Simulation summary

1. clean Ag(111), ordered monolayer of the phosphonic acid C8H19O3P (R-PO(OH)2 → RPO3* + H2, R = octyl), 3.47 molecules per nm², 1 per cell: optB88-vdW on rev-vdW-DF2 geometries (remark: this kind of calculation missed its lab check; such changes were mostly too negative; noisy by about 0.05 eV) work function difference (coated minus uncoated) 0.21 eV
2. rutile SnO2, indium substituting for tin, charge 0, spin 1/2, about Cs symmetry, nucleus: Sn with 6 O at 1.99 to 2.15 Å, 2.15 Å from the atom with the most spin: r2SCAN on HSE06 geometries (remark: the isotropic part lacks core polarization) a_iso(¹¹⁹Sn) 130 MHz, ¹¹⁹Sn dipolar hyperfine coupling T (A∥ = a_iso + 2T) 4.11 MHz
3. AlSb (F-43m) with Sn on 3.12% of the Al sites (5.4×10²⁰ cm⁻³), periodic array of neutral dopants, at the undoped r2SCAN+rVV10 lattice, no spin-orbit coupling: TASK on r2SCAN geometries (remark: not checked against measurements) shift of the valence band maximum on doping, referenced to the host atomic cores -0.014 eV, valence-band-edge spectral weight after doping 99 %, atom-projected weight of Sn at the valence band edge E_V 0.9 %, VBM spin splitting (minority − majority) 0.015 eV, E_C(doped) − E_C(undoped) with the host cores aligned 0.000 eV, band-unfolding weight of the CBM state 83 %
4. otherwise H-terminated Ge(110), band of the symmetric stretch of H bonded to B and Ge (one mode per cell) at the reacting site after the step B2H6(g) → BH3* + BH3(g) (at two bonded surface atoms (bare Ge and bare Ge)), 1.4 nm² cell: GGA-PBEsol (remark: the product may have lower forms) wave number (harmonic) 1761 1/cm
5. (CH3)3CNH2* → CH3C(CH2)(CH3)NH2* + H* on Cp-precovered Mo(110) (2.3 Cp/nm²), 1.75 nm² cell: harmonic transition-state theory on optB88-vdW//rev-vdW-DF2 (remark: the same calculation in rev-vdW-DF2 missed its lab check on clean surfaces' barriers; any barrier to entering the layer is left out; may be too fast, as any rise to the separated fragments isn't counted) log10 of the reactive sticking coefficient at 300 °C, neglecting site blocking by the layer -1.5
6. Ge at the coincidence interface of Rh(111) with N-terminated TiN(111), one solute atom per 1.00 nm², matched at 16:13 surface cells, rotated by 13.9°, TiN strained by -0.4% and -0.4%: r²SCAN (remark: this method missed its lab check; an idealized interface, with no sites tried inside the TiN; the host has moments that may be an artifact) change in Griffith work of interfacial separation per solute atom (Rice-Wang, negative if embrittling), solute on the rhodium fracture surface -0.80 eV, W_sep(segregated) − W_sep(clean), solute on the Rh free surface -0.13 J m-2
7. diamond cubic Si (space group Fd-3m, #227), complex of a gold substitutional and chromium in an interstitial position, charge -1, spin 2, about Cs symmetry, nucleus: Si with 4 Si at 2.31 to 2.36 Å, 4.8 Å from the atom with the most spin, mean of 2 alike: r2SCAN on HSE06 geometries (remark: sensitive to the k-mesh) ∫(ρ↑ − ρ↓) dV over the atom's Voronoi cell 0.016 electrons
8. aqueous [Ca(C10H12N2O8)(H2O)2]²⁻, dodecahedral, singlet, ligand bound by 2 amine N and 4 carboxyl O; ligand, in any protonation state: ethylenediaminetetraacetate: B3LYP-D4/C-PCM with no outer waters shortest distance from Ca to a coordinated carboxyl O atom 2.358 angstrom, length of the longest calcium–carboxyl oxygen bond 2.396 angstrom, distance from the Ca center to the coordinated amine nitrogen 2.626 angstrom, shortest calcium–water bond length 2.505 angstrom, greatest calcium–oxygen bond length to an aqua ligand 2.565 angstrom
9. α-cristobalite SiO2(101) with 4.9 single silanols per nm², band of the antisymmetric N-C stretch of CH3 bonded to N (3 modes per cell) at the reacting site after the step B-O-H* + Hf(NMe2)4 → B-O-Hf(NMe2)3* + HNMe2 (earlier: BCl3 binds at O-H and loses Cl as HCl, then H2O replaces the grafted group's Cl with OH, releasing HCl (twice)), 1.6 nm² cell: rev-vdW-DF2 (remark: the product may have lower forms) average length of the stretching bonds 1.456 angstrom
10. amorphous In-Ga-Zn oxide (In:Ga:Zn = 5:1:6), Zn atom (bonded to 4 O and 1 H; to 5 O without the defect; 2.22 Å from the defect) at an O vacancy holding one H (charge +1; as H on metal; the missing O was bonded to 2 In and 2 Zn; nearest metals In at 1.8 Å, In at 2.1 Å, Zn at 2.4 Å, Zn at 2.7 Å and Zn at 2.9 Å): HSE06 on r2SCAN geometries (remark: such values missed their lab check; a learned potential made the glass; includes a lasting rearrangement of the glass) ⁶⁷Zn quadrupole coupling C_Q (eQV_zz/h) 19.3 MHz
11. 4H-SiC (space group P63mc, #186), complex of sulfur substituting for carbon and a silicon vacancy, 4H polytype, charge +1, spin 3/2, on the hexagonal site of Si and the quasi-cubic site of C, about Cs symmetry, nucleus: C with 3 Si at 1.84 to 1.85 Å, with the most spin, mean of 3 alike: DD-PBE0 on HSE06 geometries (remark: a state with opposed spins is lower; the ground state is unsure) A_iso(¹³C) 31.8 MHz, axial component b of the carbon-13 hyperfine tensor (A∥ = a + 2b) 20.8 MHz, ∫(ρ↑ − ρ↓) dV over the atom's Voronoi cell 0.724 electrons
12. In-Ga-Zn oxide (amorphous, 1:3:6 metal atomic ratio), Ga atom (neighbours O at 1.82, 1.84, 1.85 and 1.88 Å; nearest metal Zn at 2.84 Å; 3.35 Å from the defect) at an O vacancy (charge +2; the missing O was bonded to 1 Ga and 3 Zn; nearest metals Zn at 2.2 Å, Ga at 2.3 Å, Zn at 2.5 Å, Zn at 2.6 Å and Ga at 3.1 Å): HSE06 on r2SCAN geometries (remark: such values missed their lab check; a learned potential made the glass; includes a lasting rearrangement of the glass) ⁷¹Ga quadrupolar coupling constant C_Q 18.8 MHz, EFG asymmetry parameter η 0.74
13. an extra Ir atom in amorphous AlN, charge +1, mean over cells: r²SCAN (remark: not checked against measurements; a learned potential made the glass; a lower path may be missing; an electronic state is unsure) E_m (10 Å, from lowest-energy site) 3.60 eV
14. Ga2O3 in the amorphous phase, O atom (of a hydroxyl; neighbours Ga at 1.88 Å (which has 4 O), Ga at 1.96 Å (6 O); H at 0.978 Å; 0.98 Å from the defect) at interstitial H (charge +1; as a hydroxyl; nearest metals Ga at 2.4 Å, Ga at 2.5 Å, Ga at 2.5 Å, Ga at 2.6 Å and Ga at 3.0 Å): r²SCAN (remark: not checked against measurements; a learned potential made the glass; without the cell's charged background, about 0.2 eV higher per unit of positive charge; with the core hole its sign may differ) initial-state O 1s binding energy relative to the average for oxygen in the defect-free film 0.75 eV, O 1s binding energy shift without final-state effects, relative to the same atom in the absence of the defect 1.37 eV
15. amorphous In-Zn oxide (In:Zn = 2:1), In atom (bonded to 5 O; 2.97 Å from the defect) at interstitial H (charge -1; as a hydroxyl; nearest metals Zn at 2.4 Å, Zn at 2.7 Å, Zn at 2.7 Å, In at 2.8 Å and In at 2.9 Å): LAK on r2SCAN geometries (remark: such values missed their lab check, which had only other elements; a learned potential made the glass; it may ionize in a larger cell; metals trap two of the electrons, and in HSE06 such forms are almost never as stable as charge +1; includes a lasting rearrangement of the glass) ¹¹⁵In quadrupolar coupling constant C_Q -62 MHz
16. W substituting for Al at the coincidence interface of RuAl(110) with O-terminated α-quartz SiO2(0001), one solute atom per 1.26 nm², matched at 10:6 surface cells, rotated by 0°, SiO2 strained by 1.1% and -1%: r²SCAN (remark: this method missed its lab check; an idealized interface, with no sites tried inside the SiO2; the partner has distorted; may not be fully relaxed; the host has moments that may be an artifact; the interface was relaxed in a higher electronic state; the conductor would break within itself first; the fracture surfaces are metastable; the bare oxygen-rich face may have a lower form) Rice-Wang embrittlement energy per solute atom, signed negative for embrittlers and positive for cohesion enhancers, solute ending up on the RuAl fracture surface 0.00 eV, shift in the work of separation per unit interface area due to segregation, for cleavage leaving the solute on RuAl 0.00 J m-2